DFT results

AgLaCaS3 (space group Pnma) was studied in r²SCAN with the gap of HSE06, with independent particles, where its extinction coefficient k of the film at 248 nm equals 1.44 and its thin-film refractive index (n) at λ = 248 nm equals 2.91.